B substituting for Si at the tetragonal MoSi<sub>2</sub>(110)/N-terminated TiN(111) coincidence interface, A = 0.71 nm² per solute, coincidence lattice of 4:9 surface meshes, azimuthal rotation 0.1°, TiN strained by 0.9% and 0.6%; RPBE (remark: the same calculation in r2SCAN missed its lab check; an idealized interface, with no sites tried inside the TiN; the fracture surfaces are metastable); Rice-Wang embrittlement energy per solute atom, signed negative for embrittlers and positive for cohesion enhancers, solute ending up on the MoSi<sub>2</sub> fracture surface 0.08 eV
interfacial Ag at coincident Mo(110)/w-AlN(000-1) (N-terminated), A = 0.84 nm² per solute, coincidence lattice of 6:5 surface meshes, azimuthal rotation 19.5°, AlN strained by 1.4% and -0.6%; PBEsol (remark: the same calculation in r2SCAN missed its lab check; an idealized interface, with no sites tried inside the AlN); Rice-Wang strengthening energy per solute atom (positive = strengthening, negative = embrittling), solute remaining on the Mo surface -0.77 eV
Sb substituting for Si at the coincidence interface of Si-terminated NiSi2(111) with O-terminated α-quartz SiO2(0001), one solute atom per 0.88 nm², matched at 7:4 surface cells, rotated by 19.1°, SiO2 strained by 2.4% and 2.4%; RPBE (remark: the same calculation in r2SCAN missed its lab check; an idealized interface, with no sites tried inside the SiO2; the partner has distorted; the fracture surfaces are metastable; the conductor would break within itself first; the bare oxygen-rich face may have a lower form); Rice-Wang embrittlement energy per solute atom, signed negative for embrittlers and positive for cohesion enhancers, solute ending up on the NiSi<sub>2</sub> fracture surface -0.65 eV
Ti substituting for Si at the coincidence interface of tetragonal WSi2(110) with Ti-terminated TiN(111), one solute atom per 0.71 nm², matched at 4:9 surface cells, rotated by 0.2°, TiN strained by 1.2% and 0.4%; RPBE (remark: the same calculation in r2SCAN missed its lab check; an idealized interface, with no sites tried inside the TiN; the conductor would break within itself first); Rice-Wang embrittlement energy per solute atom, signed negative for embrittlers and positive for cohesion enhancers, solute ending up on the WSi<sub>2</sub> fracture surface -1.03 eV
Sc at the Σ17 (530)[001] symmetric tilt grain boundary in bcc Mo, one solute atom per 0.87 nm²; PBEsol (remark: only its sign in r2SCAN was checked against measurements); Rice-Wang embrittlement energy per solute atom, signed negative for embrittlers and positive for cohesion enhancers, solute not redistributed after cleavage -0.53 eV
interfacial Ru in the Rh(111)/Si<sub>3</sub>N<sub>4</sub>(0001) coincidence interface (beta polymorph of Si<sub>3</sub>N<sub>4</sub>), A = 1.56 nm² per solute, coincidence lattice of 25:3 surface meshes, azimuthal rotation 30°, Si<sub>3</sub>N<sub>4</sub> strained by 2% and 2%; RPBE (remark: the same calculation in r2SCAN missed its lab check; an idealized interface, with no sites tried inside the Si3N4; the fracture surfaces are metastable; includes a transfer of charge that parted faces wouldn't have); Rice-Wang embrittlement energy per solute atom, signed negative for embrittlers and positive for cohesion enhancers, solute ending up on the Si<sub>3</sub>N<sub>4</sub> fracture surface 1.75 eV
magnesium at the coincidence-lattice interface between Mo(110) and bcc Ta(110), interfacial solute density of one atom per 0.63 nm², 9:8 surface cells in coincidence at 19.5°, tantalum layer strained by 1.1% and 1.1%; RPBE (remark: the same calculation in r2SCAN missed its lab check; an idealized interface, with no sites tried inside the Ta; an atom of the conductor has entered the other material); Rice-Wang strengthening energy per solute atom (positive = strengthening, negative = embrittling), solute remaining on the Ta surface -1.22 eV
Nb segregant at the Ti-terminated Rh(111)/TiN(111) coincidence interface, A = 1.00 nm² per solute, coincidence lattice of 16:13 surface meshes, azimuthal rotation 13.9°, TiN strained by -0.4% and -0.4%; PBEsol (remark: the same calculation in r2SCAN missed its lab check; an idealized interface, with no sites tried inside the TiN; the conductor would break within itself first); Rice-Wang embrittlement energy per solute atom, signed negative for embrittlers and positive for cohesion enhancers, solute ending up on the TiN fracture surface 3.60 eV
copper at the coincidence-lattice interface between the (111) face of Ir and the (001) face of TiN, A = 1.02 nm² per solute, coincidence lattice of 16:11 surface meshes, azimuthal rotation 4.3°, TiN strained by 3.6% and 0.3%; PBEsol (remark: the same calculation in r2SCAN missed its lab check; an idealized interface, with no sites tried inside the TiN); Rice-Wang embrittlement energy per solute atom, signed negative for embrittlers and positive for cohesion enhancers, solute ending up on the TiN fracture surface 2.09 eV
Bi at the Σ9 (111)/(-1-15) asymmetric [1-10] tilt boundary of an fcc Cu bicrystal, one segregated atom for every 1.00 nm² of boundary; PBEsol (remark: only its sign in r2SCAN was checked against measurements); Rice-Wang embrittlement energy per solute atom, signed negative for embrittlers and positive for cohesion enhancers, solute not redistributed after cleavage -1.58 eV
S substituting for Al at the coincidence interface of Al3Sc(111) with N-terminated wurtzite AlN(000-1), one solute atom per 1.16 nm², matched at 4:13 surface cells, rotated by 13.9°, AlN strained by 3.2% and 3.2%; RPBE (remark: the same calculation in r2SCAN missed its lab check; an idealized interface, with no sites tried inside the AlN; the conductor would break within itself first; the fracture surfaces are metastable); Rice-Wang embrittlement energy per solute atom, signed negative for embrittlers and positive for cohesion enhancers, solute ending up on the Al<sub>3</sub>Sc fracture surface -1.23 eV
W at the coincidence interface of Rh(111) with two sheets of graphene, solute density one per 0.81 nm², 13:16 coincidence cell, 13.9° rotation, graphene strained by -1.6% and -1.6%; rev-vdW-DF2 (remark: the same calculation in r2SCAN missed its lab check; an idealized interface, with no sites tried inside the graphene); Rice-Wang strengthening energy per solute atom (negative if embrittling) with the solute on the graphene fracture surface 9.60 eV